Within r²SCAN+rVV10, Ba1 C5 Ga4 (space group P2₁/m) is found to have a total magnetic moment per atom of 0.00 μB per atom. I6 In1 Ni1 Tl1 (space group P2₁/c) was studied in r²SCAN+U, where its total magnetic moment per atom equals 0.00 μB per atom. Ag3 Ge1 O5 Sc1 (space group C2/m) was studied in r2SCAN meta-GGA, where its total magnetic moment per atom equals 0.00 μB per atom. Ca2 Ge3 O8 (space group R3̄m) was studied in r²SCANh, where its total magnetic moment per atom equals 0.00 μB per atom. Within r²SCAN+rVV10, Ga1 Hg5 O1 P2 (space group P4/nmm) is found to have a total magnetic moment per atom of 0.00 μB per atom. Within r²SCAN+U, Cr2 Fe3 O6 (space group P1̄) is found to have a total magnetic moment per atom of 0.00 μB per atom. Within r2SCAN meta-GGA, RuAl2Si (space group C2/m) is found to have a total magnetic moment per atom of 0.00 μB per atom. Cu5 Zr3 (space group Cmce) was studied in r2SCAN meta-GGA (remark: the magnetic order is undecided), where its total magnetic moment per atom equals 0.00 μB per atom. Within r2SCAN meta-GGA, Co1 Sn3 (space group I4₁/acd) is found to have a total magnetic moment per atom of 0.00 μB per atom. Within r2SCAN meta-GGA, V2Cr3Si (space group P42/mmc) is found to have a total magnetic moment per atom of 0.00 μB per atom. Within r²SCAN+U, Fe1 O3 Rh1 (space group R3c) is found to have a total magnetic moment per atom of 0.00 μB per atom. MnSi2Bi (space group Cmcm) was studied in r²SCAN+rVV10, where its total magnetic moment per atom equals 0.00 μB per atom. Ir4 Mn9 Pd7 (space group P4mm) was studied in r2SCAN meta-GGA, where its total magnetic moment per atom equals 0.21 μB per atom. Within r2SCAN meta-GGA, Hf1 In1 Pt6 (space group Fm3̄m) is found to have a total magnetic moment per atom of 0.00 μB per atom. Within HSEsol, Ba1 Na1 P1 (space group P6₃/mmc) is found to have a total magnetic moment per atom of 0.00 μB per atom. Zr2Ge3 (space group Pmma) was studied in r2SCAN meta-GGA, where its total magnetic moment per atom equals 0.00 μB per atom. Lu2 O5 Ru1 (space group Pnma) was studied in r2SCAN meta-GGA, where its total magnetic moment per atom equals 0.00 μB per atom. Within r2SCAN meta-GGA, Ca2 Ge5 La3 (space group C222₁) is found to have a total magnetic moment per atom of 0.00 μB per atom. Within r²SCAN+U, Ac2 Cu2 O5 (space group Pbam) is found to have a total magnetic moment per atom of 0.00 μB per atom. Au4 Cu2 La1 (space group Cmcm) was studied in r2SCAN meta-GGA, where its total magnetic moment per atom equals 0.00 μB per atom. TaGa2Ge2 (space group Pmma) was studied in r2SCAN meta-GGA, where its total magnetic moment per atom equals 0.00 μB per atom. Ge2TeS6 (space group C2) was studied in r²SCAN+rVV10, where its total magnetic moment per atom equals 0.00 μB per atom. CsCl-type ScIr was studied in r2SCAN meta-GGA, where its total magnetic moment per atom equals 0.00 μB per atom. Within r²SCAN+rVV10, Ni1 Sb2 Te5 (space group P1) is found to have a total magnetic moment per atom of 0.00 μB per atom.